First-principles data

ScIn2S4 in Imma, neutral V_Sc, 28 atoms/cell / PBEsol / mean density of states in a window of roughly ±0.4 eV centred on EF 0.186 states/eV per atom
Sr2Pd3P3 in Immm, Ca_Sr (next to 6 P and 8 Pd), 12.5% Ca substitution / PBEsol / mean density of states in a window of roughly ±0.4 eV centred on EF 0.379 states/eV per atom